compound; case; theory; remark; result
InGaZnO4 in the amorphous state; "O atom (bonded to 4 Zn; to 1 Ga and 2 Zn without the defect; 3.58 Å from the defect) at an O vacancy (charge 0; the missing O was bonded to 2 Ga and 1 Zn; nearest metals Ga at 2.3 Å, Zn at 2.7 Å, Ga at 3.1 Å, Ga at 3.2 Å and Zn at 3.5 Å)"; DFT (r2SCAN); "such values missed their lab check; a learned potential made the glass; includes a lasting rearrangement of the glass"; "quadrupole coupling C_Q of ¹⁷O 3.99 MHz; field-gradient asymmetry η 0.63"
β-phase Si3N4 (0001) surface functionalized with OH at 6.0 groups/nm² and NH at 6.0 groups/nm²; etch step (*N)2(*NH)Si(OH) + HF(g) → (*N)2SiF(OH)···*NH2 (HF adding across the Si-N back bond (to *NH), with a neighbouring group of the surface as the proton's relay), cell area 1.50 nm²; HSE06-D3(BJ)//r2SCAN+rVV10; "not checked against measurements; the surface is metastable, as it has a lower form"; "adsorption energy before reaction (negative if bound) -0.49 eV; reaction energy (from the separated reactants to the product) 0.51 eV; reaction energy (from the separated reactants to the product, at the best site found) 0.42 eV"
ligand dissociation step (cyclo[C(CHCH3)CHCHCHCH])Ir(CHD)(ad) → cyclo[C(CHCH3)CHCHCHCH](ad) + Ir(CHD)(ad) on the (111) facet of Ir; chd: 1,3-cyclohexadiene; RPBE//rev-vdW-DF2; this method puts whole depositions too far uphill; reaction energy (each species adsorbed separately) -1.16 eV
amorphous HfO2 with 6.7 OH/nm²; "reaction O-H* + HfCp2Cl2 → O-Hf(C5H5)2Cl* + HCl (HfCp2Cl2 = dichlorobis(cyclopentadienyl)hafnium) at a full inhibitor layer of (dimethylamino)trimethylsilane (bound by SiMe3(NMe2) + H* → SiC3H9* + C2H7N; 2.5 per nm²), less one molecule per cell,, lateral cell area 1.19 nm², under 10 Pa of gas"; transition-state theory on ωB97M-V//r2SCAN+rVV10; "not checked against measurements; from a constrained structure, not a true saddle; one patch of a glass that a learned potential made; with estimated vibrations"; "Arrhenius activation energy of the reaction from the adsorbed state (250 °C) 1.43 eV; log10 of the rate constant of the reaction from the adsorbed state in s⁻¹ (250 °C) -0.4; log10 of the reaction probability per collision (250 °C) -7.2"
free-standing (110) slab of monoclinic (P21/c) ZrO2 with 8 cation layers; after adsorption of 3 HF per 39 Å² on each of the two surfaces; r2SCAN+rVV10; not checked against measurements; "surface energy (mean of both faces, relative to the crystal and free HF at 0 K) -0.88 J/m2; energy relative to the bulk monoclinic (P21/c) phase and free HF at 0 K -264.6 meV per cation; energy change from the bare film (per HF taken up, negative if favorable) -2.078 eV"
clean Mo(110); "surface Mo atom (bonded to 10 Mo, and to 2 O of the adsorbate; 0.1 Å above the adsorbate-free surface's top heavy atom; one of 2 alike) beside reacted RuO4 (split into ORu (on Mo) and 3 × O (on Mo)), at a coverage of 0.89/nm²"; PBEsol ΔSCF on r2SCAN+rVV10 geometries; "its lab check passed, but had no case like this; other products may be lower"; "core-level Mo 3d5/2 binding energy (from the Fermi level, calibrated to one measured line) 228.11 eV; core-level Mo 3d5/2 binding-energy shift (relative to the substrate's own line) 0.21 eV"
gas-phase ion-pair dissociation e⁻ + Ir(O)H → IrO⁺ + H⁻ + e⁻; -; r2SCAN-D4//ωB97X-D3(BJ); not checked against measurements; thermochemical threshold energy at 0 K 11.80 eV
gas-phase dissociation BF3(NCMe) → BF3 + MeCN; NCMe: acetonitrile; r2SCAN-D4//ωB97X-D3(BJ); not checked against measurements; bond dissociation energy at 0 K 0.35 eV